Computed values

- pristine C54 TiSi$_2$(001), surface Ti atom (bonded to 8 Si, and to Cl and P of the adsorbate; 0.1 Å above the adsorbate-free surface's top heavy atom) beside reacted PCl3 (split into P (on Si and Ti) and 3 × Cl (on Ti)), coverage 0.64 per nm²: r2SCAN ΔSCF on r2SCAN+rVV10 geometries (remark: its lab check passed, but had no case like this; the thin slab distorts; the surface is metastable, as it has a lower form; its calibration, in a metal, may not carry over; other products may be lower) core-level Ti 2p3/2 binding energy (from the Fermi level, calibrated to one measured line) 454.32 eV